DFT results

| compound | symmetry | method | remark | formation enthalpy [eV per atom] |
|---|---|---|---|---|
| W3C | Pnma | MS-PBEl | doubtful: it includes the strain energy of another functional's geometry | 0.2 |